DFT results

1. monoclinic tantalum beryllium silicide (Ta2BeSi) (P21/m), (0 1 2) surface plane: the study of adsorption in HSE06+D4 (starting from r2SCAN's structures) E_ads(H) from HSE06+D4 -1.35 eV
2. rhombohedral Bi2GeTe4 (R-3m), (0001) surface plane: the study of adsorption in HSE06+D4 (starting from r2SCAN+rVV10's structures) E_ads(H) from HSE06+D4 1.27 eV
3. orthorhombic hafnium gallium nitride (Hf4GaN2) (Cmcm), (1 3 0) surface plane: the study of adsorption in HSE06+D4 (starting from r2SCAN's structures) E_ads(H) from HSE06+D4 -1.54 eV
4. anhydrite (calcium sulphate) (Cmcm), (1 0 0) surface plane: the study of adsorption in HSE06+D4 (starting from r2SCAN+rVV10's structures) E_ads(H) from HSE06+D4 2.21 eV